{"compound": "monoclinic CdHg2ZnTe2S2", "space_group": "Cm, no. 8", "method": "SOGGA11-X", "calculated energy gap [eV]": 2.25}
{"compound": "Lu2TeH4", "space_group": "R-3m", "method": "r2SCAN meta-GGA", "average electron effective mass [m₀]": 0.66}